formula & space group & theory & result \\
\hline
FeSi₆₄ (iron silicide) & P4̄3m, #215 & HSE06 & computed band gap 0.83 eV \\
Dy₆FeSb₂ (dysprosium iron antimonide) & P6̄2m, #189 & r²SCAN+rVV10 & unscreened plasma energy of free electrons 2.03 eV; least unscreened plasma energy over polarisations 1.87 eV; lowest plasmon 14.39 eV; sunlight absorbed by an opaque piece 51 %; daylight through a 10 nm film 37 %; width of hyperbolic range 0.00 eV \\
HgTlSbS₃ & P2₁/m, #11 & r²SCAN+rVV10 & electron density of states mass 0.80 m_e; effective density of conduction states at 300 K 1.8e+19 per cm³; distance to the next conduction band 0.41 eV; hole mass 0.68 m_e; hole density of states mass 0.71 m_e; effective density of valence states at 300 K 1.5e+19 per cm³ \\
Rh-Ir compound Rh₁₃Ir₃ & Amm2, #38 & r²SCAN & energy of formation 0.04 eV/atom \\
Hf₅N₂ (hafnium nitride) & C2/c, #15 & r²SCAN & states at Fermi level with spin-orbit coupling 0.56 per eV per atom; cohesive energy with spin-orbit coupling 6.83 eV/atom \\
Ra2TeF2 & I4/mmm & r²SCAN+rVV10 & energy of formation -3.29 eV/atom \\
Ca-Ag-Au compound CaAgAu₃ & Cmcm, #63 & r²SCAN & energy of formation -0.43 eV/atom \\
SrCaMg₂Si₂ (strontium calcium magnesium silicide) & P3̄m1, #164 & r²SCAN & plasma frequency 1.63 eV; rms Fermi velocity 5.27 ×10⁵ m/s; resistivity times mean free path 102 ×10⁻¹⁶ Ω m²; lowest plasma frequency 1.52 eV; highest plasma frequency 1.83 eV; resistivity times mean free path along best axis 90.7 ×10⁻¹⁶ Ω m² \\
Ta₂VFe₅B₂ (tantalum vanadium iron boride) & P4/mbm, #127 & r²SCAN & resistivity times mean free path along worst axis 85.3 ×10⁻¹⁶ Ω m²; spin polarisation of current 12 % \\
Sr-Ca-Mg compound SrCa₃Mg & Pm3̄m, #221 & r²SCAN & states at the Fermi level 0.99 per eV per atom \\
FeCa₂TeO₆ & P1̄, #2 & r²SCAN+U & elastic constant (C24) -4.2 GPa; elastic constant (C25) -9.7 GPa; elastic constant (C26) -7.6 GPa; elastic constant (C34) -11.5 GPa; elastic constant (C35) 23.9 GPa; elastic constant (C36) -7.5 GPa \\
C₁₁H₁₁BrO₂ & P1̄, #2 & r²SCAN+rVV10 & electron density of states mass 11 m_e; effective density of conduction states at 300 K 9e+20 per cm³; distance to the next conduction band 0.20 eV; hole mass 21 m_e; hole density of states mass 12 m_e; effective density of valence states at 300 K 1e+21 per cm³ \\
Cs2Zn3GeAs4 & C222 & r²SCAN+rVV10 & electrons per atom (filled shells, Ge 4p) 2.5; electrons per atom (filled shells, As 4s) 1.8; band centre from the Fermi level (filled shells, As 4s) -10.37 eV; electrons per atom (filled shells, As 4p) 4.3; band centre from the Fermi level (filled shells, As 4p) -2.43 eV \\
InRu₂O₆ (indium ruthenium oxide) & P3̄m1, #164 & r²SCAN & bulk over shear modulus 1.95; longitudinal sound speed 6.13 km/s; transverse sound speed 3.38 km/s; mean sound speed 3.77 km/s; Debye temperature 489 K; minimum lattice thermal conductivity 1.4 W/(m K) \\
Fe-Ni-Ga compound Fe₃Ni₃Ga₂ & Pmmm, #47 & r²SCAN & elastic constant (C44) 93.3 GPa; elastic constant (C55) 133 GPa; elastic constant (C66) 116 GPa \\
Mg9Cu2Al3Si7 & P-6 & r²SCAN & nearest neighbours (Cu–Si) 2.34 Å; nearest neighbours (Al–Si) 2.52 Å; nearest neighbours (Mg–Si) 2.66 Å \\
Hf-Rh compound HfRh & Immm, #71 & r²SCAN & nearest neighbours (Hf–Rh) 2.70 Å \\
Ca-Sn compound Ca₅Sn₃ & I4/mcm, #140 & r²SCAN & net moment 0.07 μB/atom \\
Sc-Hf-Ir-Zn compound ScHfIrZn & F4̄3m, #216 & r²SCAN & mean Bader charge (Sc) 1.60 e; mean Bader charge (Hf) 1.57 e; mean Bader charge (Ir) -2.54 e; mean Bader charge (Zn) -0.62 e \\
Mg-Hf-Ir compound MgHf₄Ir₅ & P4/mmm, #123 & r²SCAN & states at Fermi level with spin-orbit coupling 0.51 per eV per atom; cohesive energy with spin-orbit coupling 6.69 eV/atom \\
Y-Au-In-Ga compound YAu₂InGa & P4/nmm, #129 & r²SCAN & states at the Fermi level 0.45 per eV per atom \\
Hf₄ZnC₂ (hafnium zinc carbide) & Cmcm, #63 & r²SCAN & field gradient Vzz (Zn) -2.48 ×10²¹ V/m²; field gradient's asymmetry (Zn) 0.69; quadrupole coupling size (Zn) 7.33 MHz; highest NQR line (Zn) 2.04 MHz; field gradient Vzz (C) 0.31 ×10²¹ V/m²; field gradient's asymmetry (C) 0.21 \\
BaCoCO₃F₂ & P6₃, #173 & r²SCAN+U & distance to the next valence band of its spin 0.00 eV \\
BaAl₂P₂ (barium aluminum phosphide) & P2₁/m, #11 & r²SCAN with spin–orbit coupling & valence spin splitting 0.00 meV; valence spin splitting coefficient α 0.00 eV Å; conduction spin splitting 0.00 meV; conduction spin splitting coefficient α 0.00 eV Å \\
K2UAs2O9 & Pmmn & r²SCAN & electrons per atom (filled shells, K 3p) 6.0; band centre from the valence band top (filled shells, K 3p) -10.82 eV; electrons per atom (filled shells, U 6d) 1.7; band centre from the valence band top (filled shells, U 6d) -2.99 eV; electrons per atom (filled shells, U 5f) 2.6; band centre from the valence band top (filled shells, U 5f) -1.43 eV \\
Ta-Mo compound Ta₅Mo₃ & P4/mmm, #123 & r²SCAN & states at Fermi level with spin-orbit coupling 0.86 per eV per atom \\
Rb₂LiUS₄ (rubidium lithium uranium sulfide) & P2/m, #10 & r²SCAN+rVV10 & electron density of states mass 15 m_e; effective density of conduction states at 300 K 1.4e+21 per cm³; distance to the next conduction band of its spin 0.00 eV; hole density of states mass 29 m_e; effective density of valence states at 300 K 3.9e+21 per cm³; distance to the next valence band of its spin 0.27 eV \\
K₂MgCr₂O₈·2H₂O & P1̄, #2 & r²SCAN & elastic constant (C44) 16.4 GPa; elastic constant (C55) 14.7 GPa; elastic constant (C66) 22.5 GPa; elastic constant (C14) 6.1 GPa; elastic constant (C15) 1.1 GPa; elastic constant (C16) -7.8 GPa \\
Y2Rh3Cu & R-3m & r²SCAN & resistivity times mean free path along worst axis 12.2 ×10⁻¹⁶ Ω m² \\
Fe₂Mn₆Ca₇SrO₂₄ & Amm2, #38 & r²SCAN+U & states at the Fermi level 0.060 per eV per atom \\
VSF3 & P21/c & r²SCAN+U & net moment 0.00 μB/atom \\
Ca-Mg-Pd compound CaMg₉Pd₃ & C2/m, #12 & r²SCAN & elastic constant (C46) 0.8 GPa \\